| crystal | symmetry | case | expt. | method | remark | magnetic moment [μB per atom] |
|---|---|---|---|---|---|---|
| trigonal Au₃C₆KN₆Rh | P312 | - | - | vdW-DF2 | - | 0.1 |
| orthorhombic CrHf₂N₄Zr | Pmmm | - | - | LDA (VWN) | - | 0.3 |
| PtV2Ge4 | R-3m | on the lattice of PtNi2Ge4 | - | DFT-r2SCAN | - | 0.6 |
| orthorhombic Cr₂N₄TiV | Pmmm | - | - | OFR2 | doubtful | 0.5 |
| trigonal F₆MnZn | P312 | - | F6MnZn (phase not stated): saturation moment per atom = 0.359 μB (4.2 K) | DD-RSH-CAM | - | 0.4 |
| hexagonal Fe₃Ge | - | +2.4% uniaxial deformation along [0001], cell otherwise fixed | unstrained Fe3Ge (hexagonal D0_19 (ε), P63/mmc): saturation moment per atom = 1.65 μB (0 K) | DFT (LDA) | - | 1.5 |
| β-As₂Cu₂O₇ | - | +1.6% [001] uniaxial strain | - | DFT-PBEsol | - | 0.2 |
| orthorhombic MnPPd | Pmmn | collinear uudd ordering | - | DFT (LDA) | - | 0.0 |
| rhombohedral In₂MnO₆Sn | R3 | - | - | DFT-r2SCAN | - | 0.5 |
| trigonal AgCo₈Ni | P3m1 | under biaxial strain of +1% in the (112̄0) plane | - | DFT-PBEsol | - | 1.4 |
| trigonal HfPtS₆V | P312 | lattice fixed to that of HfZrVS₆ | - | rev-vdW-DF2 | - | 0.1 |
| monoclinic CrLiS₂ | C2/m | pressurized to 3 GPa | - | PBEsol+U | - | 0.0 |
| tetragonal O₇PbPr₂Sc₂ | I4/mmm | - | - | DFT-r2SCAN | - | 0.3 |
| Fe2Al3 | P-3m1 | - | - | TASK | not the ground state | 0.9 |
| tetragonal InNp₂Rh₂ | P4/mbm | - | - | DFT-PBEsol | - | 1.4 |
| tetragonal CoRuTa₂ | P4/mmm | pressurized to 12 GPa | - | DFT-PBEsol | - | 0.0 |